[PBEsol on HSE06 geometries] baddeleyite-type hafnium oxide, V(O)-Sn(Hf) associate, charge -1, spin 1/2, on the O site with 3 Hf at a mean 2.08 Å, about C1 symmetry, nucleus: O with 3 Hf at 2.07 to 2.15 Å, 2.89 Å from the atom with the most spin: isotropic ¹⁷O hyperfine coupling a = -20.1 MHz, axial ¹⁷O hyperfine coupling b (A∥ = a + 2b) = -2.37 MHz, quadrupole coupling eQVzz/h of ¹⁷O = 0.63 MHz, net spin on the atom (in its Voronoi cell) = 0.033 electrons